{"compound": "clean m-HfO2(001)", "system": "etch step Cl2(g) → Cl (on 1 Hf and 1 O) + Cl (on 2 Hf), with the surface's Hf-O formed, and Hf-O parted (Cl2 breaking its Cl-Cl bond), 1.06 nm² cell", "method": "r2SCAN+rVV10", "remark": "not checked against measurements; a barrierless path may exist; a higher saddle may lie on the way; the saddle covers only a later part of the step; the saddle may be that of another motion; the surface is metastable, as it has a lower form", "ΔE‡ relative to the initial state [eV]": 0.10, "energy of the TS referenced to the separated reactants [eV]": -1.52, "overall barrier (largest rise from any state to a later one) [eV]": 0.10}
{"compound": "reaction Rh(Me-amd)(CO)2* → Rh(CH3NC(CH3)NCH2)(CO)2* + H* on Rh(111) precovered with 7.6 CO per nm²", "system": "1.57 nm² cell, Me-amd: N,N'-dimethylacetamidinate", "method": "r2SCAN+rVV10//rev-vdW-DF2", "remark": "the same calculation in rev-vdW-DF2 missed its lab check on clean surfaces' barriers; the slab's lower magnetic state isn't used", "reaction barrier measured from the adsorbed reactant [eV]": 0.70, "coverage-induced shift of the transition-state energy from its clean-surface value, both relative to the gas phase [eV]": 0.59}